{"compound": "Sr2HfRuO6", "space_group": "I4/m, #87", "system": "ε = +2.4% along [110], all other strain components zero", "method": "revPBE", "density of states N(E) averaged over approximately EF ± 0.2 eV [states/eV per atom]": 0.286, "spin polarisation of the electronic states near the Fermi level [%]": -98.82, "highest spin magnetic moment among all atomic sites [μ_B]": 1.351}
{"compound": "TlO4Cl", "space_group": "F-43m, #216", "system": "+0.75% (110) biaxial strain", "method": "r2SCAN meta-GGA", "remark": "doubtful", "CBM effective mass [mₑ]": 0.80}